{"compound": "HfO2 in the polar orthorhombic Pca2_1 structure with Al replacing 3.12% and Y replacing 3.12% of the cations, charge-balanced by vacancies on 1.56% of the O sites", "system": "fully relaxed, single Hf30AlYO63 SQS", "method": "r2SCAN+rVV10", "ECN(O)": 3.3, "average bond distance of O to its bonded neighbors [Å]": 2.119}